[GGA-PBE] Zn4Sn2SiGeN8 [P1, No. 1] (remark: doubtful: it includes the strain energy of another functional's geometry): formation energy referenced to the Pc phases of Zn2SnSiN4 and Zn2SnGeN4 = 3.123 meV atom⁻¹